First-principles data

DFT (PBEsol) gives the band of the skeletal bend at N bonded to two C and Si (mixed with the motion of the slab's own bonds; skeletal bend at Si bonded to N and three Si; the lower in wavenumber of 2 such; one mode per cell) at the reacting site after the step Hf(NEtMe)4 → Hf(NEtMe)3* + NEtMe* on p(2×2) asymmetric-dimer phase of bare Si(100) (lateral cell size 1.2 nm²) (remark: not checked against measurements; the product may have lower forms; less sure, as it couples to atoms that were held) an infrared intensity (per cell, field normal to the surface) of 0.3 km/mol.
r2SCAN+rVV10 gives the band of the Si-O stretch of OH bonded to Si (mixed with the motion of the slab's own bonds; the lower in wavenumber of 2 such; one mode per cell) at the reacting site after the step O-H* + SiPh(OMe)3 → O-SiPh(OMe)2* + MeOH on Q³ α-cristobalite SiO2(101) surface (4.9 SiOH nm⁻²) (lateral cell size 1.6 nm²) (remark: not checked against measurements; the product may have lower forms) an infrared intensity (per cell, field normal to the surface) of 110 km/mol.
rev-vdW-DF2 gives the band of the symmetric C-H stretch of CH3 bonded to Si (one mode per cell) at the reacting site after the step N-H* + SiMe2(NMe2)2 → N-SiMe(NMe2)2* + CH4 on β-Si3N4(0001) surface terminated with 6.0 NH2 and 6.0 NH per nm² (lateral cell size 1.5 nm²) (remark: not checked against measurements; the product may have lower forms) an infrared intensity (per cell, field normal to the surface) of 4.9 km/mol.